* CsK2Li3Se3O12 [Imm2, no. 44]: r2SCAN+D3(BJ)-ATM one-third of the trace of the high-frequency dielectric tensor 2.224, long-wavelength refractive index n∞ averaged over polarisation directions 1.491
* Ba3LaO4(010) surface [Pmn21, no. 31], d_slab = 7.6 Å: optPBE-vdW (remark: doubtful: it includes the strain energy of another functional's geometry) γ_surf 0.30 J/m2
* HfSnTe2 [P4mm, no. 99]: r2SCAN meta-GGA (remark: doubtful: it includes the strain energy of another functional's geometry) mixing enthalpy with respect to P4/nmm HfTe and P4/nmm SnTe 235.3 meV/atom
* ErAgTe2 [P-421m]: PBEsol+U+SOC max. atomic spin moment ms 2.799 μB, maximum absolute local orbital moment 3.331 μB
* In3GaO6 [R-3, no. 148], Si-on-Ga substitution (site 1 of 2), substituted fraction x = 1/4: PET-OMat-S (machine-learned potential) energy of substitution -1.76 eV
* K2Na3LiNi2O4 [C222, no. 21]: DFT (PBEsol) bulk modulus 45 GPa
* W2MoReS8 [Imm2, no. 44], neutral S-site vacancy (site 1 of 4), 24-atom simulation cell: rVV10 average DOS within approximately ±0.4 eV of the Fermi level 0.209 states/eV per atom
* ZrCd3 [Pm-3m, no. 221], neutral Cd on the Zr site, 32-atom simulation cell: DFT (PBEsol) average DOS within approximately ±0.4 eV of the Fermi level 0.693 states/eV per atom
* HgPb2Br4(001) surface [C2/m, no. 12], d_slab = 21.7 Å: HSE12s ionization energy 6.97 eV
* BaAu2Si(110) surface [I41/amd, no. 141], d_slab = 3.8 Å: WC (remark: doubtful: it includes the strain energy of another functional's geometry) γ_surf 0.68 J/m2
* SnWMoS6 [Cm, no. 8]: DFT-LDA theoretical electronic band gap 0.32 eV
* Pd6Cu2Ge(001) surface [C2/m, no. 12], d_slab = 15.4 Å: optB86b-vdW (remark: doubtful: it includes the strain energy of another functional's geometry) γ_surf 2.12 J/m2